Computed values

When SiMe3(NMe2) adsorbed on Si(100)-(2×1), with one Br on each dimer atom (coverage 0.85 per nm², intact) is calculated with r2SCAN+rVV10, the shortest nonbonded distance from adsorbate N to surface Br is 3.02 Å.